Computed values

sodium aluminum double tungstate [P-3m1] by LDA => volume 13 Å³/atom
Hf2GaC [R3m], pressurized to 4 GPa by r²SCAN+SOC => volume 16 Å³/atom
TiNi4Si5 [P4/mmm] by PET-OMat-S (machine-learned potential) => lowest optical phonon at the zone centre (negative if imaginary) 30.31 cm⁻¹
LaHI2 [P63/mmc] by PET-OMat-S+D3(BJ) (machine-learned potential) => elastic constant C44 9.52 GPa, Poisson's ratio (Hill average) 0.235